Calculated properties

Compound	Space group	Case	Method	Remark	Result
amorphous In-Ga-Zn oxide (In:Ga:Zn = 3:1:2)	-	In atom (bonded to 5 O at 2.05 to 2.32 Å), defect-free, quenched sample 1	HSE06 on r²SCAN geometries	such values missed their lab check, which had only other elements; a learned potential made the glass	¹¹⁵In quadrupolar coupling constant C_Q -456 MHz
Si	-	(N_{Si}–B_{Si}) defect complex, charge -1, spin 1/2, about C3v symmetry, nucleus: N with 3 Si at 1.83 to 1.84 Å, part of the defect, 3.48 Å from the atom with the most spin	DFT-HSE06	sensitive to the k-mesh	¹⁴N isotropic hyperfine coupling constant 27.3 MHz; ¹⁴N dipolar HFCC A_dip (A∥ = A_iso + 2A_dip) 0.27 MHz; quadrupolar coupling constant CQ for nitrogen-14 -3.35 MHz; η_EFG 0.00; spin density integrated over the atom's Voronoi cell 0.028 electrons; site-projected net spin of s character (PAW sphere) 0.008 electrons
isolated Mo adatom on W(110) whose top layer contains Bi at a fraction of 1/4	-	-	r²SCAN+rVV10	the adatom is metastable, as it's lower once it enters or rearranges the surface; the added element's arrangement is assumed	closest W separation at the energetically most favourable adsorption site 2.43 Å; height above the topmost atom of the clean surface at the most stable adsorption site 0.70 Å; net Bader charge at the lowest-energy adsorption site -0.10 e; Hirshfeld spin moment (absolute value) of the adsorbed atom at its global-minimum adsorption site 0.00 Bohr magnetons
inverse spinel SnZn₂O₄	#91	Mgᵢ	r²SCAN with HSE06 band edges + a hydrogenic model with r²SCAN's band mass	a lower state may be missing; the host's gap may be too narrow	ε(0/+) − Ev 3.24 eV; Ec − ε(0/+) 0.03 eV